Simulation summary

Ba2IrGa [R3m] by r2SCAN+rVV10 → net magnetic moment μ 0.10 μ_B/atom